Calculated properties

We ran vdW-DF2 on tetragonal Zr3Al2 [P42/mnm, tetragonal] and found that its density of states within about 0.4 eV of the Fermi level is 1.055 states/eV per atom.